According to phonons alone in r2SCAN, at 300 K, C4TaV5 (#12) has a r2SCAN electron mean free path at 300 K of 4.0 nm.
At the phonons alone in r2SCAN, at 300 K level, In2Pt2Sc (#164) shows a r2SCAN electron mean free path at 300 K of 20.1 nm.
At the phonons alone in r2SCAN, at 300 K level, CsNd3Se4 (P63/mmc) shows a r2SCAN electron mean free path at 300 K of 2.8 nm.
At the phonons alone in r2SCAN, at 300 K level, Zr5N2 (C2/c) shows a r2SCAN electron mean free path at 300 K of 3.0 nm.
At the phonons alone in r2SCAN, at 300 K level, KORb6 (#15) shows a r2SCAN electron mean free path at 300 K of 26.8 nm.
According to phonons alone in r2SCAN, at 300 K, GeTmZn (#194) has a r2SCAN electron mean free path at 300 K of 15.4 nm.
According to phonons alone in r2SCAN, at 300 K, C3Nb4Si (#194) has a r2SCAN electron mean free path at 300 K of 2.8 nm.
According to phonons alone in r2SCAN, at 300 K, hexagonal WC (P-6m2) has a r2SCAN electron mean free path at 300 K of 25.0 nm.
According to phonons alone in r2SCAN, at 300 K, AsS3Sc6 (#11) has a r2SCAN electron mean free path at 300 K of 2.7 nm.
According to phonons alone in r2SCAN, at 300 K, InSb2Te4 (#166) has a r2SCAN electron mean free path at 300 K of 1.5 nm.
According to phonons alone in r2SCAN, at 300 K, Al4Ge2PtTb2 (#139) has a r2SCAN electron mean free path at 300 K of 6.8 nm.
At the phonons alone in r2SCAN, at 300 K level, Pd4Sr2Tl3 (#64) shows a r2SCAN electron mean free path at 300 K of 5.0 nm.
At the phonons alone in r2SCAN, at 300 K level, In11Sr3 (#71) shows a r2SCAN electron mean free path at 300 K of 6.2 nm.
According to phonons alone in r2SCAN, at 300 K, Ag3Hg (#194) has a r2SCAN electron mean free path at 300 K of 20.9 nm.
According to phonons alone in r2SCAN, at 300 K, LaPt2B (P6222) has a r2SCAN electron mean free path at 300 K of 6.3 nm.
At the phonons alone in r2SCAN, at 300 K level, KPr3Se4 (#194) shows a r2SCAN electron mean free path at 300 K of 2.7 nm.
According to phonons alone in r2SCAN, at 300 K, HoPtSi (Pnma) has a r2SCAN electron mean free path at 300 K of 6.3 nm.
According to phonons alone in r2SCAN, at 300 K, ordered Mg0.5Zn0.5Ag (#225) has a r2SCAN electron mean free path at 300 K of 19.2 nm.
At the phonons alone in r2SCAN, at 300 K level, ZrMoN (P4/nmm) shows a r2SCAN electron mean free path at 300 K of 7.2 nm.
According to phonons alone in r2SCAN, at 300 K, L12 Ag3Mg has a r2SCAN electron mean free path at 300 K of 28.5 nm.
At the phonons alone in r2SCAN, at 300 K level, Ga3MgPr (#63) shows a r2SCAN electron mean free path at 300 K of 5.1 nm.
According to phonons alone in r2SCAN, at 300 K, MgZnGa2 (Pnma) has a r2SCAN electron mean free path at 300 K of 8.8 nm.
At the phonons alone in r2SCAN, at 300 K level, Heusler Cu2GaSc (#225) shows a r2SCAN electron mean free path at 300 K of 8.1 nm.
According to phonons alone in r2SCAN, at 300 K, η-Hf3N2 (#166) has a r2SCAN electron mean free path at 300 K of 7.4 nm.
According to phonons alone in r2SCAN, at 300 K, Y11Ni4Al9 (Cmmm) has a r2SCAN electron mean free path at 300 K of 5.2 nm.
At the phonons alone in r2SCAN, at 300 K level, ordered Zr0.5Ti0.5Te2 (#10) (remark: relaxed again to a volume 10% larger than its try's) shows a r2SCAN electron mean free path at 300 K of 4.3 nm.
According to phonons alone in r2SCAN, at 300 K, Hf2CBi (R-3m) has a r2SCAN electron mean free path at 300 K of 4.7 nm.
At the phonons alone in r2SCAN, at 300 K level, La3Pt2 (#148) shows a r2SCAN electron mean free path at 300 K of 1.4 nm.
According to phonons alone in r2SCAN, at 300 K, NOZr3 (#12) has a r2SCAN electron mean free path at 300 K of 3.1 nm.
According to phonons alone in r2SCAN, at 300 K, In3Te2 (#166) has a r2SCAN electron mean free path at 300 K of 7.7 nm.
At the phonons alone in r2SCAN, at 300 K level, GeNiSc (#62) shows a r2SCAN electron mean free path at 300 K of 5.8 nm.
According to phonons alone in r2SCAN, at 300 K, marcasite-type copper diselenide has a r2SCAN electron mean free path at 300 K of 5.6 nm.